| Compound | Case | Method | Remark | CQ(¹¹B) [MHz] | ηQ | Integrated spin magnetization in the atom's Voronoi volume [electrons] | s contribution to the site's PAW-sphere spin magnetisation [electrons] | Np↑ − Np↓ in the atom's PAW sphere [electrons] |
|---|---|---|---|---|---|---|---|---|
| h-boron nitride | hydrogen–vacancy complex (Hᵢ–V_N), at the measured lattice, charge +1, spin 1/2, about Cs symmetry, nucleus: B with 2 N at 1.39 to 1.40 Å, with the most spin, mean of 2 alike | HSE | this charge is never the stable one | -4.17 | 0.35 | 0.309 | 0.034 | 0.130 |